Calculated properties

1. monoclinic HfO2(001) bearing 7.6 bridging OH per nm² (hydroxylated), reaction O-H* + O-Ta(NtBu)(NEt2)2* → (O)2Ta(NtBu)(NEt2)* + HNEt2 (later ligand exchange; following O-H* + Ta(NtBu)(NEt2)3 → O-Ta(NtBu)(NEt2)2* + HNEt2; the grafted Ta is bonded to two O and one OH of the surface), 1.06 nm² supercell: HSE06-D3(BJ)//r2SCAN+rVV10 (remark: not checked against measurements) reaction energy ΔE with the products at infinite separation 1.66 eV, ΔE_r (to separated products, best site found) 0.92 eV, reaction energy to the bound products, pre-desorption -0.04 eV, desorption energy of the gas-phase product 1.70 eV